Calculated properties

formula  space group  case  functional  calculated band gap [eV]
Au2SnBi2  P21/m  -  PBEsol  0.0
WRuCoNi  Pmmm  +3% biaxial strain in the (001) plane  HSE06  0.0
Hg2Mg4SeTe5  P3m1  -  B3PW91  1.1
Cs4AuI2Cl  P2/m  -  PBEsol  3.3